Calculated properties

compound & symmetry & system & method & remark & result \\
\hline
Ba3Sc4O9 & R-3m & - & DFT (PBEsol) & - & Hill shear modulus 67.12 GPa; isotropic Young's modulus in the Voigt–Reuss–Hill (VRH) scheme 171.8 GPa; elastic modulus C$_{11}$ 242.7 GPa; elastic modulus C$_{12}$ 81.20 GPa \\
TaCo5 & Cmmm & (100) surface, 7.1 Å film & r2SCAN meta-GGA & - & calculated VBM–CBM gap 0.00 eV \\
BC$_{4}$CuN$_{4}$ & P$\bar{4}$3m, #215 & Cu-site Re (Re$_\text{Cu}$), on 1 of 4 sublattice sites & SCAN+rVV10 & - & cell spin magnetic moment 1.999 μ_B; maximum local spin moment 0.980 μ_B \\
Ca$_{2}$CoN$_{2}$Ni & P4$_{2}$/mnm, #136 & N-site O (O$_\text{N}$), on 1 of 8 sublattice sites & DFT (PBEsol) & - & substitution energy -2.22 eV \\
FSeY & P6$_{3}$/mmc, #194 & (10$\bar{1}$0) slab, 3.5-Å-thick slab & DFT (PBEsol) & - & ionization potential 5.62 eV \\
Fe$_{4}$MoTa & - & (10$\bar{1}$0)-cut slab, ~8 Å thick, outermost Fe replaced by Mn & r2SCAN meta-GGA & doubtful & DOS near E$_{F}$ (about ±0.2 eV) 1.016 states/eV per atom; near-E$_{F}$ spin polarization -9.50 %; maximum local spin moment 3.690 μ_B \\
CrMo$_{2}$N$_{4}$V & P3m1, #156 & neutral vanadium vacancy (Vac$_\text{V}$), 32-atom supercell & DFT (PBEsol) & - & DOS near E$_{F}$ (about ±0.4 eV) 0.513 states/eV per atom; near-E$_{F}$ spin polarization 3.55 %; cell spin magnetic moment 0.698 μ_B; maximum local spin moment 1.338 μ_B \\
CoCuPt & I4mm, #107 & (100) slab, 5.3-Å-thick slab & r2SCAN meta-GGA & - & surface energy per unit area 1.93 J m-2 \\